DFT results

Crystal & Space group & Case & Theory & Remark & Result \\
\hline
Sb2Se2Te & R3m, rhombohedral & S replacing Se (SSe) (6-fold site), substitution level 1/14 & PBEsol+D3(BJ) & doubtful: it includes the strain energy of another functional's geometry & substitution energy E_sub -0.19 eV \\
sodium rhodium selenide (NaRhSe2) & R-3m, rhombohedral & - & r2SCAN50 & - & calculated largest energy gap near the Fermi level 3.732 eV; calculated E_LUMO − E_HOMO 3.732 eV \\
magnesium molybdenum nitride (MgMoN2) & P6_3/mmc, hexagonal & Te replacing Mg (TeMg), substitution level 1/8 & r2SCAN+rVV10 & doubtful: it includes the strain energy of another functional's geometry & substitution energy E_sub 9.99 eV \\
aluminum bismuth sulfide (AlBiS2) & R-3m, rhombohedral & - & mBEEF & - & N(E) within ~0.2 eV of E_F 0.112 states/eV per atom \\
magnesium orthogermanate & Fddd, orthorhombic & - & rigid-ion Morse (force field) & - & lowest zone-centre optic mode frequency (negative when imaginary) -169.2 cm-1 \\
Sn8Se5S3 & P1, triclinic & - & PET-OMAD-S (machine-learned potential) & doubtful: it includes the strain energy of another functional's geometry & mixing energy relative to SnS and SnSe in the Cmc21 structure 5.515 meV/atom \\
intermetallic Ti2In5 & P4/mbm, tetragonal & Ag replacing Ti (AgTi), substitution level 1/8 & r2SCAN meta-GGA & - & N(E) within ~0.4 eV of E_F 0.613 states/eV per atom \\
Mn3Pt & Pm-3m & (311) surface, 5.4 Å film & DFT (PBEsol) & doubtful & total magnetic moment per atom 1.27 Bohr magnetons per atom \\
Y6AuSe5 & C2/m & (010) surface, 12.1 Å film & r2SCAN meta-GGA & doubtful: it includes the strain energy of another functional's geometry & γ_surf 0.94 J m⁻² \\
intermetallic AgCu4Zn5 & P4/mmm, tetragonal & - & DFT-LDA & - & N(E) within ~0.2 eV of E_F 0.252 states/eV per atom \\
Ge15C & P1, triclinic & neutral vacancy on the Ge sublattice (VGe) (site 2 of 15), 32-atom host supercell & r2SCAN meta-GGA & - & max. displacement of host atoms 0.486 Å \\
Hf2ZrRh & P4/mmm & neutral Hf-on-Rh antisite, 32-atom cell & HSEsol & - & N(E) within ~0.4 eV of E_F 0.808 states/eV per atom \\
InGa3P2As2 & P3m1 & neutral Ga vacancy (next to 3 As and 1 P), 32-atom cell, from the pure elements & r2SCAN meta-GGA & - & ΔE_f 3.74 eV \\
cadmium mercury sulfide (Cd3HgS4) & Amm2, orthorhombic & - & CAM-B3LYP & - & calculated band gap 4.29 eV \\
platinum germanide (Pt8Ge) & I4/mmm, tetragonal & (001) surface, thickness t = 7.9 Å & HSE06 hybrid DFT & - & N(E) within ~0.2 eV of E_F 0.526 states/eV per atom \\
titanium zinc antimonide (Ti8ZnSb2) & C2/m, monoclinic & (100) surface, thickness t = 13.5 Å & PBEsol+DMFT & - & max. long-lived d moment (PM state) 0.450 Bohr magnetons; largest equal-time local magnetic moment of any d shell 1.759 Bohr magnetons; quasi-particle mass in units of the bare band mass 1.320 \\
intermetallic TiMoSn & I4/mmm, tetragonal & - & DFT (PBEsol) & - & elastic stiffness constant C33 185.2 GPa; elastic stiffness constant C44 52.99 GPa; Poisson's ratio (Hill) 0.317; longitudinal sound velocity v_l (polycrystalline) 5.090 km/s; aggregate shear-wave velocity V_S 2.636 km/s; Debye temperature (elastic) 331.6 K \\
barium strontium cadmium arsenide (BaSrCdAs2) & Cmc2_1, orthorhombic & (100) surface, thickness t = 4.5 Å & HSE06 hybrid DFT & - & ionization potential (IP) 2.89 eV \\
tungsten titanium molybdenum selenide (W2TiMoSe8) & Pmm2, orthorhombic & - & optB88-vdW & doubtful: the average over energy may be far from the value at the Fermi level itself, and can even change the other way & N(E) within ~0.4 eV of E_F 0.339 states/eV per atom \\
barium silver selenide (Ba2Ag2Se3) & P-1, triclinic & neutral Ag-on-Se antisite defect (AgSe) (4-fold site), 28-atom host supercell & HSE06 hybrid DFT & - & calculated largest energy gap near the Fermi level 1.167 eV; calculated E_LUMO − E_HOMO 0.463 eV; total spin moment per cell 1 Bohr magnetons; largest local magnetic moment (spin contribution) 0.075 Bohr magnetons \\
cesium mercury indium selenide (CsHg2InSe4) & I222, orthorhombic & - & r2SCAN+D3(BJ)-ATM+SOC & doubtful & directional harmonic mean hole mass ⟨1/m_h*⟩⁻¹ 1.498 mₑ \\
lutetium scandate(100) & Pnma, orthorhombic & thickness t = 8.4 Å & DFT (PBEsol) & - & ionization potential (IP) 5.85 eV \\
magnesium cadmium telluride (MgCd2Te3) & P3m1, trigonal & neutral Li interstitial (Li(i)), supercell size: 36 atoms, reference: pure elements & r2SCAN+SOC & doubtful: it includes the strain energy of another functional's geometry & ΔE_f 0.45 eV \\
lanthanum nickel germanide (La2Ni3Ge) & P-6m2, hexagonal & (11-20) surface, thickness t = 6.1 Å & r2SCAN meta-GGA & - & E_vac − E_F 3.39 eV \\